Formula & Symmetry & System & Method & Remark & Electron affinity (EA) [eV] \\
\hline
rhombohedral hafnium zirconium selenide (HfZr$_2$Se$_6$) & R-3 & two-dimensional structure, 2 layers thick & PBE0@PBE & - & 4.47 \\
Mo$_3$SSe$_3$Te$_2$ & - & neutral missing selenium atom (site 2 of 3) in a sheet, supercell of 27 atoms & PBEsol & doubtful & 4.38 \\
trigonal platinum disulfide & P-3m1 & two-dimensional structure, 3 layers thick & r²SCAN+rVV10 & - & 4.95 \\
InAlAsSb & R3m & (11-20) surface, 6.6 Å film & HSE03 & - & 4.53 \\